Simulation summary

clean (110) surface of molybdenum, C atom (bonded to H and 2 C, and to Mo of the surface; C-C 1.49 Å, C-surface Mo 2.09 Å; one of 2 alike) of intact adsorbed Mo(C6H6)2, surface coverage 0.89 nm⁻²
functional: r²SCAN+rVV10
remark: partly dissociated, with a bond stretched by over 18%
C–H bond length: 1.09 Å
z − z(top heavy atom of the adsorbate-free surface): 2.0 Å

OH-terminated m-HfO2(-111) (terminal OH: 2.3 nm⁻², bridging OH: 2.3 nm⁻²), C atom (in C3H8AlO2; bonded to 3 H and C; one of 2 alike) of the adsorbed product of the step O-AlMe(OiPr)* + H2O → O-Al(OH)(OiPr)* + CH4 (earlier: AlMe2(OiPr) monomer binds at O-H and loses Me as CH4), surface coverage 0.76 nm⁻²
functional: r²SCAN+rVV10
remark: the product may have lower forms
C–H bond length: 1.09 Å
C–C bond length: 1.51 Å
z − z(top heavy atom of the adsorbate-free surface): 1.8 Å

bare Rh(111), C atom (bonded to H, C and Co, and to 2 Rh of the surface) of intact adsorbed dicobalt hexacarbonyl tert-butylacetylene, coverage 1.01 per nm²
functional: r²SCAN+rVV10
remark: partly dissociated, with a bond stretched by over 18%; at best metastable, as a reacted form is lower
C–H bond length: 1.15 Å
C–C bond length: 1.40 Å
C–Co bond length: 2.19 Å
smallest r(C–Rh) to a substrate atom: 2.01 Å
longest adsorbate–surface C–Rh bond: 2.15 Å
z − z(top heavy atom of the adsorbate-free surface): 1.7 Å

bare W(110), C atom (bonded to H, 2 C and Mo; C-C 1.45 to 1.48 Å, C-Mo 2.27 Å) of intact adsorbed Mo(C6H6)2, coverage 0.88 per nm²
functional: r²SCAN+rVV10
remark: partly dissociated, with a bond stretched by over 18%
C–H bond length: 1.09 Å
z − z(top heavy atom of the adsorbate-free surface): 2.9 Å

Ge(100)-2×1 surface saturated with H–Ge–Ge–OH dimers, all oriented the same way within a row, C atom (in C2H5; bonded to 3 H and C) of reacted ZnEt2 (split into C2H6OZn (with OH from the slab, on O) and C2H5 (on Ge)), surface coverage 0.78 nm⁻²
functional: r²SCAN+rVV10
remark: other products may be lower
C–H bond length: 1.09 Å
C–C bond length: 1.52 Å
z − z(top heavy atom of the adsorbate-free surface): 1.3 Å

bare, unpassivated (-111) surface of the monoclinic polymorph of ZrO2, C atom (in C4H10N; bonded to 2 H, N and C; one of 2 alike) of reacted Ta(NtBu)(NEt2)3 (split into C12H29N3Ta (on O and Zr) and C4H10N (on Zr)), surface coverage 0.56 nm⁻²
functional: r²SCAN+rVV10
remark: other products may be lower
C–H bond length: 1.10 Å
C–N bond length: 1.47 Å
C–C bond length: 1.52 Å
z − z(top heavy atom of the adsorbate-free surface): 1.5 Å

adsorbate-free cubic-phase TaN(100) with structural distortion, C atom (bonded to 3 H and C; one of 4 alike) of intact adsorbed Si(OEt)4, surface coverage 0.65 nm⁻²
functional: r²SCAN+rVV10
remark: the thin slab distorts; the surface is metastable, as it has a lower form
C–H bond length: 1.09 Å
C–C bond length: 1.51 Å
z − z(top heavy atom of the adsorbate-free surface): 2.8 Å

hydroxylated (111) surface of bixbyite-type Y2O3 with a bridging OH coverage of 3.1 nm⁻², C atom (in C5H7O2; bonded to H and 2 C) of reacted acetylacetone (enol) (split into C5H7O2 (on Y) and H (on O)), surface coverage 0.52 nm⁻²
functional: r²SCAN+rVV10
remark: other products may be lower
C–H bond length: 1.08 Å
C–C bond length: 1.40 Å
z − z(top heavy atom of the adsorbate-free surface): 2.3 Å

bare Ta(110), C atom (in C8H13Pt; bonded to H, 2 C and Pt, and to Ta of the surface) of reacted Pt(MeCp)Me3 (split into C8H13Pt (on Ta) and CH3 (on Ta)), coverage 0.81 per nm²
functional: r²SCAN+rVV10
remark: other products may be lower
C–H bond length: 1.09 Å
lower end of the C–C bond-length range: 1.47 Å
largest bond length d(C–C): 1.51 Å
C–Pt bond length: 2.14 Å
C–Ta(surf) bond length: 2.83 Å
z − z(top heavy atom of the adsorbate-free surface): 2.8 Å

amorphous InGaZnO4 with 6.9 OH per nm², C atom (in C6H15O3Ti; bonded to H, O and 2 C; one of 2 alike) of the adsorbed product of the step O-Ti(OiPr)3* + H2O → O-Ti(OH)(OiPr)2* + iPrOH (earlier: Ti(OiPr)4 binds at O-H and loses OiPr as iPrOH), coverage 0.86 per nm²
functional: r²SCAN+rVV10
remark: one small patch, and a learned potential made the glass; the surface is metastable, as it has a lower form; the product may have lower forms
C–H bond length: 1.10 Å
C–O bond length: 1.42 Å
C–C bond length: 1.52 Å
z − z(top heavy atom of the adsorbate-free surface): 2.6 Å

bare Si(111), with adatoms and rest atoms (2×2), C atom (bonded to 2 H, C and S) of intact adsorbed EtSH, coverage 0.65 per nm²
functional: r²SCAN+rVV10
remark: the real surface's full reconstruction is left out; at best metastable, as a reacted form is lower
C–H bond length: 1.09 Å
C–C bond length: 1.52 Å
C–S bond length: 1.84 Å
z − z(top heavy atom of the adsorbate-free surface): 2.5 Å

bare β-Si3N4 (0001) surface, C atom (in C2H5; bonded to 2 H and C, and to Si of the surface; one of 3 alike) of reacted AlEt3 (split into Al (on N) and 3 × C2H5 (on Si)), surface coverage 0.67 nm⁻²
functional: r²SCAN+rVV10
remark: the surface is metastable, as it has a lower form; other products may be lower
C–H bond length: 1.10 Å
C–C bond length: 1.53 Å
C–Si(surf) bond length: 1.88 Å
z − z(top heavy atom of the adsorbate-free surface): 1.5 Å